{"compound": "MgS2Zn", "space_group": "#26", "method": "HSE06", "calculated least direct gap [eV]": 3.83, "density [g/cm³]": 2.99, "energy above competing phases [meV/atom]": 17}
{"compound": "Ag6Cd3S3Sb4Se9", "space_group": "#146", "method": "HSE06", "calculated least direct gap [eV]": 1.48, "calculated band gap with spin-orbit coupling [eV]": 1.43}
{"compound": "AsScSe3", "space_group": "#62", "method": "HSE06", "calculated least direct gap [eV]": 1.62}
{"compound": "KNa2O4P", "space_group": "#114", "method": "HSE06", "calculated least direct gap [eV]": 5.93}
{"compound": "As2CdMg2", "space_group": "#156", "method": "HSE06", "calculated least direct gap [eV]": 1.04}
{"compound": "ThSi3O8", "space_group": "C2/m", "method": "HSE06", "calculated least direct gap [eV]": 6.38}
{"compound": "Ba2O6SrTe", "space_group": "#12", "method": "HSE06", "calculated least direct gap [eV]": 5.48, "calculated band gap with spin-orbit coupling [eV]": 5.36, "density [g/cm³]": 6.15, "energy above competing phases [meV/atom]": -42}
{"compound": "As2CdGe3P4Zn2", "space_group": "#43", "method": "HSE06", "calculated least direct gap [eV]": 1.65}